Simulation summary

ScInN2 in C2/m, (010) surface, 8.2 Å film by MACE-MPA-0 (machine-learned potential) -> surface energy 1.90 J/m2
cubic Li2AgSn (110) surface in F-43m, 9.3 Å slab by PET-OMAD-S (machine-learned potential) -> surface energy 0.71 J/m2
rhombohedral InGa2Al2Sb5 (11-20) surface in R3m, 8.8 Å slab by PET-OMAD-S (machine-learned potential) -> surface energy 0.51 J/m2
K2PtCl6-type Rb2TiCl6 (111) surface, 11.8 Å slab by WC -> surface energy 0.08 J/m2
In2WO6 in P42/mnm, (001) surface, 4.8 Å film by PET-OMat-S (machine-learned potential) -> surface energy 1.32 J/m2
tetragonal AgInSe2 (110) surface, 4.4 Å slab by GGA-PBE -> surface energy 0.22 J/m2
rhombohedral ordered In0.4Ga0.6As (11-20) surface in R3m, 6.2 Å slab by GGA-PBEsol -> surface energy 0.62 J/m2
trigonal Ga3PAsSb (11-20) surface in P3m1, 8.1 Å slab by optB88-vdW (remark: doubtful: it includes the strain energy of another functional's geometry) -> surface energy 0.61 J/m2
tetragonal Li2GaPTe (110) surface in P4/mmm, 7.7 Å slab by GGA-PBE -> surface energy 0.33 J/m2
orthorhombic ordered Ge0.5Sn0.5O2 (010) surface in Cmmm, 13.3 Å slab by GGA-PBEsol -> surface energy 1.08 J/m2
monoclinic TaWN2 (010) surface in Cm, 7.6 Å slab by r²SCAN (remark: doubtful: it includes the strain energy of another functional's geometry) -> surface energy 1.36 J/m2
monoclinic InGa5P6 (010) surface in Cm, 17.5 Å slab by GGA-PBEsol -> surface energy 0.85 J/m2